DFT results

r²SCAN+rVV10 run on Si28B6P4O75 model of BPSG with three B and two P for every 14 Si, reaction P=O + NH3 → P(NH2)-OH of one molecule with one P=O bond, at one 1.46 Å bond picked for a low product, with the attacked P bonded to 4 O, and the double bond's O to 1 P, before the molecule comes (remark: the glass is a bond-switching model) finished: Bader charge of the attacked P = 3.76 e, Bader charge of the double bond's O = -1.47 e